Task: estimate the r2SCAN meta-GGA result for the strontium copper telluride SrCu₃Te₃ (R3m, No. 160) (element: Cu).
Answer: average screening-induced shift of the copper 2p3/2 level 0.42 eV